r²SCAN run on zinc-blende silicon carbide, substitutional B impurity at the Si site complexed with a substitutional B impurity at the Si site, 3C polytype, charge 0, Cs symmetry, local vibrational mode: the 3rd highest of 4, mostly of atoms other than the defect's B and B, in a phonon gap finished: share of the mode's kinetic energy (on a C 1.64 Å from the defect's B, the highest in share of 3 such) = 0.40, share of the mode's kinetic energy (on a C 1.64 Å from the defect's B, the 2nd highest in share of 3 such) = 0.24, share of the mode's kinetic energy (on the defect's B with the longer distance to its nearest C) = 0.06, share of the mode's kinetic energy (on a C 1.64 Å from the defect's B, the 3rd highest in share of 3 such) = 0.04
r²SCAN run on zinc-blende indium phosphide (F4̄3m), antisite P on the In sublattice complexed with antisite P on the In sublattice, charge 0, C1 symmetry, local vibrational mode: the 10th highest of 15 found about its light atoms, mostly of atoms other than the defect's P and P, in a phonon gap (remark: further local modes may be missing) finished: share of the mode's kinetic energy (on a P 2.28 Å from the defect's P) = 0.42, share of the mode's kinetic energy (on a P 2.29 Å from the defect's P) = 0.17, share of the mode's kinetic energy (on a P 2.27 Å from the defect's P) = 0.12, share of the mode's kinetic energy (on a nearby P) = 0.10
r²SCAN run on wurtzite GaN (P63mc), Ca on Ga's site next to interstitial F, charge -1, C1 symmetry, local vibrational mode: the 8th highest of 9, in a phonon gap finished: share of the mode's kinetic energy (on the defect's F) = 0.46, share of the mode's kinetic energy (on an N 2.27 Å from the defect's F) = 0.11, share of the mode's kinetic energy (on a Ca 2.18 Å from the defect's F) = 0.09, share of the mode's kinetic energy (on a Ga 2.01 Å from the defect's F) = 0.06, share of the mode's kinetic energy (on a Ga 2.11 Å from the defect's F) = 0.03, share of the mode's kinetic energy (on an N 2.42 Å from the defect's F) = 0.03